DFT results

Si2H2Cl4 [P2_1/c], at 4 GPa by BLYP+D3(BJ) → volume per atom 18.1 A^3/atom
Co5Ga4Al [P4/mmm], -0.75% uniaxial strain along [110] by DFT-PBEsol → volume per atom 11.4 A^3/atom